According to GGA-PBEsol, Ca4Se3O in Pm-3m (remark: doubtful: the cell and its end members may not have kept one structure) has an alloy formation enthalpy from the Fm3̄m parent compounds CaSe and CaO of 258.6 meV/atom.